First-principles data

Calculations on the initial uptake of Si2H6 with no inhibitor on Si(100) (bare, buckled dimers, p(2×2)) vs. Al2O3 (amorphous, 7.2 OH nm⁻²) (precursor supplied at 10 Pa) with transition-state theory on rev-vdW-DF2//r2SCAN+rVV10 (no better than guessing on published processes) (remark: this method missed its lab check on sticking probabilities; first steps on ideal surfaces, not a film's selectivity; one patch of a glass that a learned potential made; the slab has a lower form; this approach missed its lab check on selectivity) yield a log10 of the uptake-rate selectivity for bare Si over Al2O3 at 400 °C of 5.8.